Computed values

- La2MgAl in Imm2: DFT (r2SCAN) Im ε_inter at ħω = 0.5 eV 72, Im ε_inter at ħω = 0.75 eV 57, Im ε_inter at ħω = 1 eV 37, Im ε_inter at ħω = 1.25 eV 34, Im ε_inter at ħω = 1.5 eV 28, Im ε_inter at ħω = 2 eV 23
- Fe5Ni3 in Fmmm: DFT (r2SCAN) Im ε_inter at ħω = 0.5 eV 50, Im ε_inter at ħω = 0.75 eV 28, Im ε_inter at ħω = 1 eV 24, Im ε_inter at ħω = 1.25 eV 24, Im ε_inter at ħω = 1.5 eV 24, Im ε_inter at ħω = 2 eV 22
- Y2ScZn2 in Immm: DFT (r2SCAN) Im ε_inter at ħω = 3 eV 6.1, Im ε_inter at ħω = 5 eV 5.4
- Ba2InGe3 in Cm: DFT (r2SCAN) Im ε_inter at ħω = 3 eV 16, Im ε_inter at ħω = 5 eV 8.0
- Ca3AgGa in Cmcm: DFT (r2SCAN) Im ε_inter at ħω = 3 eV 5.5, Im ε_inter at ħω = 5 eV 4.4
- Co2NiZnN in P4/mmm: DFT (r2SCAN) Im ε_inter at ħω = 3 eV 11, Im ε_inter at ħω = 5 eV 13
- PtCu3Au in C2/c: DFT (r2SCAN) Im ε_inter at ħω = 3 eV 9.7, Im ε_inter at ħω = 5 eV 5.5
- Ca2MgIr3Ge4 in P-4m2: DFT (r2SCAN) Im ε_inter at ħω = 3 eV 6.7, Im ε_inter at ħω = 5 eV 6.0
- Zn2Ga4Sn in C2/m: DFT (r2SCAN) Im ε_inter at ħω = 0.5 eV 222, Im ε_inter at ħω = 0.75 eV 135, Im ε_inter at ħω = 1 eV 95, Im ε_inter at ħω = 1.25 eV 71, Im ε_inter at ħω = 1.5 eV 58, Im ε_inter at ħω = 2 eV 31
- ScMgPd4In2 in R-3m: DFT (r2SCAN) Im ε_inter at ħω = 3 eV 10, Im ε_inter at ħω = 5 eV 7.5
- CaNi2Ge2 in I4/mmm: DFT (r2SCAN) Im ε_inter at ħω = 0.5 eV 50, Im ε_inter at ħω = 0.75 eV 29, Im ε_inter at ħω = 1 eV 16, Im ε_inter at ħω = 1.25 eV 11, Im ε_inter at ħω = 1.5 eV 10, Im ε_inter at ħω = 2 eV 8.0
- SrCu5Au7 in Imm2: DFT (r2SCAN) Im ε_inter at ħω = 0.5 eV 125, Im ε_inter at ħω = 0.75 eV 78, Im ε_inter at ħω = 1 eV 48, Im ε_inter at ħω = 1.25 eV 25, Im ε_inter at ħω = 1.5 eV 15, Im ε_inter at ħω = 2 eV 11